[r²SCAN] Sc6Zn6Sn2Si [C2/m, No. 12]: average distance between Sn and its 2 nearest neighbours = 2.737 Å, average distance between Si and its 2 nearest neighbours = 2.653 Å
[r²SCAN] MgTa2N4 [Cmcm, No. 63], neutral N-site vacancy (VN) (next to 4 Ta), 42-atom cell, μi = μi(pure element): defect formation enthalpy ΔHf = 2.63 eV
[rVV10] Pt3Se4 [R-3m, No. 166], neutral interstitial N (N_i), periodic cell with 28 atoms: density of states within about 0.4 eV of the Fermi energy = 0.413 states/eV per atom
[GGA-PBEsol] VCr4Al, (101) thin film, roughly 8 Å in thickness, outermost Cr sites occupied by Fe: net magnetization = 0.38 μB per atom
[DFT-LDA] SrBeAsH [P4/nmm, No. 129], neutral native H interstitial (H_i), 32-atom cell, μi = μi(pure element) (remark: doubtful: it includes the strain energy of another functional's geometry): defect formation enthalpy ΔHf = 1.18 eV
[r²SCAN] LaAl2Sn2 [Fmmm, No. 69]: density of states within about 0.4 eV of the Fermi energy = 0.618 states/eV per atom
[r2SCAN+SOC] Sc5Se4S [I4/m], Te substituting for Se, 1 in 12 (remark: doubtful: it includes the strain energy of another functional's geometry): substitutional energy = 1.34 eV
[PBEsol+DMFT] AgCoCl3 [Cmc21], sheet, 1 layer (remark: not the ground state): largest long-lived d-shell local moment in the paramagnetic state = 2.889 Bohr magnetons, max. d-shell μ_inst = 2.909 Bohr magnetons
[evGW0@r2SCAN] SnS2 [I41/amd, No. 141]: theoretical largest spacing between adjacent energy levels near the Fermi level = 2.290 eV, theoretical E_gap (HOMO-LUMO) = 2.290 eV; vs expt.: SnS2 (2H, P-3m1): band gap 2.2 eV (indirect)
[r²SCAN] TaNbMoP3 [P3m1]: lattice constant a = 3.298 Å, length of lattice vector c = 9.802 Å
[GGA-PBEsol] In3Al2NP4 [Cm, No. 8], (010) surface plane, 7.8 Å thick layer: ionisation energy = 5.51 eV
[r²SCAN] Zr2PdSi2 [Immm, No. 71], neutral Si-site vacancy (VSi), periodic cell with 35 atoms: density of states within about 0.4 eV of the Fermi energy = 0.595 states/eV per atom
[HSEsol] Ti3V2C5 [C2/m, No. 12]: atomic volume = 9.2 A^3/atom
[r²SCAN] SrAg5Al7 [Cm, No. 8], neutral Al-site vacancy (VAl) (next to 4 Ag, 9 Al and 1 Sr), periodic cell with 26 atoms: density of states within about 0.4 eV of the Fermi energy = 0.287 states/eV per atom
[r²SCAN] Rb2CaBr4 [C2/m]: conduction-band effective mass = 0.38 m0
[GGA-PBEsol] LaCoPdSb2 [P4/nmm], (110) surface, 6.8 Å film: workfunction = 4.05 eV
[GGA-PBEsol] WVO4 [Pbcn, No. 60], (010) surface plane, 11.0 Å thick layer (remark: not the ground state): net magnetization = 0.22 μB per atom
[HSE] TaW2Mo [P4/mmm, No. 123], Sc incorporated on the Ta sublattice (ScTa), substituted fraction x = 1/8: substitutional energy = 1.43 eV
[r²SCAN] K2NiF4-type Ca2SiO4, (100) surface plane, 3.6 Å thick layer: surface formation energy = 1.11 J/m²
[r2SCAN+SOC] SrNbNO2 [P4mm, No. 99], La incorporated on the Sr sublattice (LaSr), substituted fraction x = 1/8: substitutional energy = -0.71 eV
[r²SCAN] TiW2Mn, (110) thin film, roughly 9 Å in thickness, outermost Ti sites occupied by Nb: density of states within about 0.2 eV of the Fermi energy = 0.718 states/eV per atom, spin polarization near EF = -8.11 %, largest single-site spin moment (m_max) = 2.920 Bohr magnetons
[r²SCAN] SrCaTi2O6 [Pmc21], P substituting for O (site 4 of 4), 1 in 24: theoretical largest spacing between adjacent energy levels near the Fermi level = 0.858 eV, theoretical E_gap (HOMO-LUMO) = 0.858 eV
[optPBE-vdW] Sn2GeSi [Ama2], neutral Si-on-Ge antisite, 32-atom cell, from the pure elements (remark: doubtful: it includes the strain energy of another functional's geometry): defect formation enthalpy ΔHf = 0.15 eV
[GGA-PBEsol] SrV2O6 [C2/m, No. 12], (010) surface plane, 5.4 Å thick layer: surface formation energy = 0.54 J/m²
[r²SCAN] Pd4Te [P-421c, No. 114], (110) surface plane, 3.8 Å thick layer: surface formation energy = 1.29 J/m²
[HSE] Li2SrSnSe4 [I-42m, No. 121]: atomic volume = 25.6 A^3/atom
[SCAN+rVV10] NbOI3 [C2, No. 5], Mo incorporated on the Nb sublattice (MoNb), substituted fraction x = 1/6: total magnetic moment per cell = 0.998 Bohr magnetons, largest single-site spin moment (m_max) = 0.814 Bohr magnetons
[SG4] Ti8In [I4/mmm]: density of states within about 0.2 eV of the Fermi energy = 1.244 states/eV per atom
[SCAN] CsNaHgTe2 [I-4m2, No. 119]: hole conductivity effective mass (directional harmonic mean) = 0.257 m0
[SCAN+rVV10] Cd5HgSe4Te2 [Cm, No. 8], neutral Te-site vacancy (VTe) (next to 3 Cd and 1 Hg), periodic cell with 36 atoms: theoretical largest spacing between adjacent energy levels near the Fermi level = 0.872 eV, theoretical E_gap (HOMO-LUMO) = 0.872 eV
[GGA-PBEsol] FrRb2Au3 [P4/mmm, No. 123], neutral Au-site vacancy (VAu) (next to 6 Au, 4 Fr and 4 Rb), 24-atom cell, μi = μi(pure element): defect formation enthalpy ΔHf = -0.17 eV
[EV93] D022 VPd3, Ag incorporated on the Pd sublattice (Ag_Pd) (site 1 of 2), substituted fraction x = 1/24: density of states within about 0.4 eV of the Fermi energy = 0.831 states/eV per atom, spin polarization near EF = 35.54 %, largest single-site spin moment (m_max) = 0.897 Bohr magnetons